* the gas-phase dissociative ionization e⁻ + MoBr(CO)2 → Mo(CO)2⁺ + Br + 2 e⁻: B2GP-PLYP-D3(BJ)//ωB97X-D3(BJ) (remark: not checked against measurements; a ground state's spin is unsure) 0 K thermochemical limit for the reaction 10.75 eV
* the reaction TaF* → Ta* + F* on Si-terminated TaSi2(10-12): rev-vdW-DF2 (remark: this method puts whole depositions too far uphill) energy of reaction with all species adsorbed separately 1.33 eV
* 4H-SiC in P63mc, interstitial Si, 4H polytype, charge +3, spin 1/2, about C3v symmetry, nucleus: C with 4 Si at 1.88 to 1.90 Å, 4.47 Å from the atom with the most spin: r²SCAN on HSE06 geometries (remark: this charge is never the stable one; in a test radical the isotropic part was over 25% off the all-electron value) isotropic HFCC for ¹³C 5.89 MHz, anisotropic ¹³C HFC A_aniso (A∥ = A_iso + 2A_aniso) 0.33 MHz
* reaction O2* → 2 O* on Ru(0001) precovered with 2.9 tmm per nm², 1.02 nm² cell, tmm: trimethylenemethane: harmonic transition-state theory on r²SCAN+rVV10//rev-vdW-DF2 (remark: the same calculation in rev-vdW-DF2 missed its lab check on clean surfaces' barriers; no saddle, as the path falls straight to the products) log10 of the site-normalized backward rate constant in s⁻¹ at unit coverages, 300 °C -19.3
* amorphous MoO3 with 4.1 OH per nm² (a model of molybdenum's native oxide), carrying the product of O-H* + MoO2Cl2 → O-MoO2Cl* + HCl, reaction MoO2Cl* + H2 → (MoO2Cl·H2)* (with its H-H bond parted), simulation cell cross-section 1.46 nm²: rev-vdW-DF2//r²SCAN+rVV10 (remark: not checked against measurements; a structure isn't fully relaxed; one patch of a glass that a learned potential made; the path was followed in a higher electronic state; the precursor's own reaction is doubtful) activation energy from the adsorbed state 1.64 eV, transition-state energy relative to the separated reactants 1.59 eV
* aqueous [Co(C6H4O2)(H2O)4], octahedral, quartet, ligand bound by 2 phenolic O; ligand, in any protonation state: catecholate: ωB97M-V/SMD//B3LYP-D4 with no outer waters energy of the highest occupied molecular orbital -6.999 eV, LUMO energy (may be a diffuse state) 0.555 eV, implicit solvation energy -255.3 kJ/mol, total dipole moment 19.25 D
* a 4-atom Al cluster on TiN(111), with a full layer of O in the places of the next N, unreacted with the surface: r²SCAN+rVV10 (remark: this method missed its lab check; a larger cell may hold a lower, longer shape; an idealized termination) energy of the heaped or upright form less the flat-lying form -0.44 eV
* β-Si3N4(0001) with mixed NH2 (6.0 per nm²) and NH (6.0 per nm²) termination, reaction N-Si(SiCl3)Cl2* + NH3 → N-Si(SiCl3)Cl(NH2)* + HCl (co-reactant's ligand exchange; following N-H* + Si2Cl6 → N-Si(SiCl3)Cl2* + HCl; the grafted Si is bonded to one NH of the surface; SiCl3 = trichlorosilyl), periodic surface cell, 1.50 nm²: HSE06-D3(BJ)//r²SCAN+rVV10 (remark: not checked against measurements) binding energy before reaction (negative if bound) -0.54 eV, overall reaction energy, from separated reactants to separated products 0.43 eV, reaction energy ΔE, separated reactants → separated products, at the most favorable site found 0.28 eV, ΔE_rxn from the separated reactants to the adsorbed products, prior to desorption 0.03 eV, E_des of the gaseous product 0.39 eV
* pristine p(2×2)-reconstructed Si(100) with buckled dimers, Hf atom (bonded to 3 N and 5 C, and to Si of the surface) of intact adsorbed HfCp(NMe2)3, adsorption density 0.85 nm⁻²: r²SCAN ΔSCF on r²SCAN+rVV10 geometries (remark: not checked against measurements; partly dissociated, with a bond stretched by over 18%; less sure for a transition metal in a compound) initial-state part of the Hf 4f7/2 shift (relative to Hf bonded to 3 N and 5 C in gaseous HfCp(NMe2)3) 3.18 eV
* (Ba, Ta) co-doped monoclinic ZrO2 (P21/c) with 3.12% Ba and 6.25% Ta on the cation sites, zero stress, one Zr29Ta2BaO64 special quasirandom structure (SQS): HSE (remark: not checked against measurements) computed E_gap (counting any defect levels) 4.88 eV
* Pca2₁ ZrO2 with 6.25% Al on cation sites, compensated by vacancies on 1.56% of O sites, film constrained in plane to the (001) net of the polar phase, biaxially strained by +2%, own lowest-energy orientation, alloy modeled by one Zr30Al2O63 SQS: r²SCAN+rVV10 cell volume divided by the number of cation sites 34.37 Å^3, mean of the two in-plane normal stresses (positive in tension) 5.5 GPa
* reaction Ti(CH3CH(CH3)O)3* → Ti(CH3CH(CH3)O)2* + CH3CH(CH3)O* on Si-terminated C49-TiSi2(021) (axes a < c < b): r²SCAN+rVV10//rev-vdW-DF2 (remark: this method puts whole depositions too far uphill; the surface itself rearranges) energy of reaction with all species adsorbed separately -0.56 eV
* hexagonal lanthanum oxide, aluminum-on-lanthanum substitution (AlLa), charge +1, spin 1/2, about Cs symmetry, nucleus: La with 7 O at 2.35 to 2.74 Å, 2.74 Å from the atom with the most spin, mean of 2 alike: HSE (remark: the isotropic part lacks core polarization) isotropic hyperfine constant a_iso of ¹³⁹La -15.0 MHz, lanthanum-139 axial hyperfine parameter b (with A∥ = a + 2b) -0.98 MHz
* InGaZnO4 (R3m) containing 3.1×10²¹ cm⁻³ of B_Ga defects (25% of Ga sites), crystal with Ga and Zn in separate layers, periodic array of neutral dopants, at the undoped r2SCAN lattice, site symmetry 3m, no spin-orbit coupling: HSE06 on r²SCAN geometries (remark: not checked against measurements) change in energy on doping of the lowest level arising from the conduction band edge splitting -0.087 eV, spectral weight of the lowest level of the split conduction band edge 81 %, energy shift on doping of the second-lowest component of the split conduction band minimum 2.517 eV, unfolded spectral weight of the second-lowest component of the split conduction band minimum 7 %
* GaN(10-10), with one OH on each top Ga and one H on each top N, etch step *Ga + *NH + HCl(g) + H2O(g) → *Ga-Cl + *NH-H + H2O(g) (HCl splitting its H-Cl bond over Ga and NH, with H2O as the proton's relay), 0.99 nm² cell: HSE06-D3(BJ)//r²SCAN+rVV10 (remark: not checked against measurements) activation barrier relative to the adsorbed reactants 1.74 eV, transition-state energy relative to the separated reactants 0.72 eV, E(TS) − E(adsorbed products) 0.30 eV, overall energy barrier (largest increase from any state to a subsequent one, including desorption) 1.89 eV
* reaction HiPr-amd* → iPr-amd* + H* on Cu(111), HiPr-amd: N,N'-diisopropylacetamidine, iPr-amd: N,N'-diisopropylacetamidinate: r²SCAN+rVV10//rev-vdW-DF2 (remark: not checked against measurements) energy of reaction with all species adsorbed separately -0.04 eV